Computed values

a free-standing (001) film of 8 cation layers cut from polar orthorhombic (Pca21) Hf0.5Zr0.5O2, polar axis c, Hf and Zr in alternate planes, with 2 × (O replaced by 2 F) on each face per 26 Å² cell, faces named by its polarization as cut by r2SCAN+rVV10 (remark: not checked against measurements; the film left that phase as it relaxed, and what it became depends on the search) => excess stress per face along the cell's 5.04 Å edge (positive if tensile) -8.79 N/m, excess stress per face perpendicular to the cell's 5.04 Å edge (positive if tensile) -7.71 N/m, magnitude of the shear excess stress per face along the cell's 5.04 Å edge 0.01 N/m